crystal & system & method & remark & EA [eV] \\
\hline
thallium gallium telluride & 2D slab & PBE+SOC & doubtful & 4.19 \\
gallium telluride & 2D slab, uniaxial strain εyy = +3%, y in-plane and ⊥ shortest lattice vector & DFT (PBEsol) & - & 3.94 \\
GeSb2Te4 & sheet & r2SCAN+rVV10 & doubtful & 4.69 \\
As & sheet & DFT (PBEsol) & - & 3.87 \\